3-hexyne adsorbed on Si(100)-(2×1), with one Cl on each dimer atom, coverage 0.85 per nm², reacted: C6H10Cl (with Cl from the surface, on Si) | RPBE-D3//r²SCAN+rVV10 (remark: not checked against measurements; other products may be lower) | reaction energy for chemisorption from the gas, with reaction at the surface (negative = exothermic): -0.18 eV
polar Pca2₁ phase of Hf0.5Zr0.5O2 with 3.12 cat.% Sr and compensating vacancies on 1.56% of O sites, (111)-oriented film, ε = -3% (biaxial), one Zr16Hf15SrO63 special quasirandom structure, monodomain, x1 along the long cell axis, x3 along P referenced to fluorite | r2SCAN meta-GGA (remark: not checked against measurements) | d33,eff of a clamped film along the film normal: -6.04 pm/V
non-crystalline Ga2O3, O atom (neighbours Ga at 1.88 Å (which has 4 O), Ga at 1.89 Å (4 O), Ga at 1.95 Å (5 O); 1.97 Å from the defect) at an O vacancy (charge +2; the missing O was bonded to 2 Ga; nearest metals Ga at 2.4 Å, Ga at 2.7 Å, Ga at 3.0 Å, Ga at 3.3 Å and Ga at 3.5 Å) | r²SCAN with a full core hole (remark: such values missed their lab check; a learned potential made the glass) | ΔE_onset (O K-edge XAS, relative to the same atom without the defect): -0.24 eV | O K-edge XAS centroid shift vs. the same atom in the defect-free structure: -0.36 eV
the gas-phase dissociation ZnEt(tBu)⁻ → ZnEt⁻ + tBu | ωB97M-V//ωB97X-D3(BJ) (remark: not checked against measurements; the ion is at best metastable) | reaction energy for dissociation at 0 K: 1.35 eV
non-crystalline InGaZnO4, Ga atom (neighbours O at 1.82, 1.85, 1.86 and 1.93 Å; nearest metal Zn at 2.88 Å; 4.16 Å from the defect) at an O vacancy (charge +1; the missing O was bonded to 2 In and 1 Ga; nearest metals Ga at 1.9 Å, In at 2.1 Å, In at 3.0 Å, Ga at 3.7 Å and Ga at 3.7 Å) | HSE06 on r²SCAN geometries (remark: a learned potential made the glass; it may ionize in a larger cell; this form is never the stable one in HSE06) | s-projected atomic spin population (PAW sphere): 0.008 electrons | p component of the local spin magnetization in the PAW sphere: 0.006 electrons | d-orbital spin population in the atom's PAW sphere: 0.001 electrons
one extra H2O molecule (intact or dissociated into two OH groups) in amorphous In-Ga-Zn-O (In:Ga:Zn = 1:3:2), at a site beside a void where it rests at charge 0 as two hydroxyls, with O bonded to Ga at 1.94 Å, In at 2.32 Å, and O bonded to Ga at 1.89 Å, In at 2.17 Å, Fermi level at the conduction band minimum, against water vapour | HSE06 hybrid DFT (remark: a learned potential made the glass; not checked against measurements, and a related check on crystals missed; without dispersion; one site in one model) | charged-state formation energy (q = 0): -0.44 eV
the gas-phase ion-pair formation e⁻ + SeCl(SMe) → SeCl⁻ + SMe⁺ + e⁻ | r²SCAN-D4//ωB97X-D3(BJ) (remark: not checked against measurements) | E_th (thermochemical, 0 K): 9.20 eV
tetragonal TiAl (P4/mmm, #123), shear displacement of 1/2[10-1] across the (111) slip plane | PBEsol on r²SCAN geometries (remark: not checked against measurements) | unstable stacking fault energy γ_usf with relaxation only normal to the slip plane: 918 mJ/m² | generalized stacking fault energy (GSFE) at the end of the slip path, relaxed only normal to the fault plane: 706 mJ/m²
D019 WIr3 (P63/mmc), r2SCAN structure | PBEsol + Boltzmann transport with a constant mean free path (remark: the same calculation in r2SCAN missed its lab check; a component's sign depends on the scattering that is assumed) | ordinary Hall coefficient for B ∥ a and ω_cτ ≪ 1 at 295 K (R_H < 0 for electrons): -0.632 ×10⁻¹⁰ m³/C | initial slope dρ_H/dB of the ordinary Hall resistivity at 295 K for B ∥ c (negative if electron-like): 2.97 ×10⁻¹⁰ m³/C | orientationally averaged weak-field ordinary Hall coefficient at 295 K: 0.569 ×10⁻¹⁰ m³/C
SbF + Br channel of gas-phase SbFBr dissociation | CCSD(T)//ωB97X-D3(BJ) (remark: not checked against measurements) | energy required to break the bond at T = 0 K: 2.70 eV
C at an interstitial site near the interface between (11-20)-oriented 4H-SiC and its SiO2 overlayer, in a-SiO2, 4.7 Å from interface 1, bonded to 2 O + 1 Si for q = +2 and 1 O + 2 Si for q = -2 | HISS (remark: one site in one model; a metastable level in HSE06; includes a wider rearrangement of the stack; the defect moves or rebonds away from this site; not converged with the cell's size; the same calculation in HSE06 missed its lab check) | thermodynamic charge-state transition energy (+2/+1) measured from the valence band top of 4H-SiC: 2.59 eV | thermodynamic charge-state transition energy (+1/0) measured from the valence band top of 4H-SiC: 1.05 eV
cubic SrTiO3 (Pm-3m, #221), Cu on the Ti site | DD-RSH-CAM (remark: this charge state isn't settled) | minimum Cu–O interatomic distance in charge state -2: 2.00 angstrom | displacement of Cu from the lattice site in charge state -2: 0.00 angstrom
gaseous GeEtCl3, name: trichloro(ethyl)germane | ωB97X-D3(BJ) | Ge partial atomic charge (Hirshfeld): 0.42 e | ethyl ligand charge (Hirshfeld): -0.01 e | Hirshfeld net atomic charge on each chlorine: -0.14 e
W(OH)2⁺ + O + 2e⁻ channel in electron ionization of gaseous WO(OH)2 | r²SCAN-D4//ωB97X-D3(BJ) (remark: not checked against measurements) | E_th (thermochemical, 0 K): 14.61 eV
an isolated pair of neutral He and Hg atoms, lowest electronic state found, spin-unrestricted | scalar-relativistic r²SCAN | expectation value of S² at a separation of 1.4 Å: 0.00 | expectation value of S² at a separation of 1.5 Å: 0.00 | expectation value of S² at a separation of 1.6 Å: 0.00 | expectation value of S² at a separation of 1.8 Å: 0.00 | expectation value of S² at a separation of 2 Å: 0.00 | expectation value of S² at a separation of 2.2 Å: 0.00
SiCl2CH3/CoSi(100) with mixed Co/Si termination | RPBE//rev-vdW-DF2 (remark: the same calculation in rev-vdW-DF2 missed its lab check) | formation energy relative to CH4(g), SiH4(g), HCl(g) and H2(g): -1.63 eV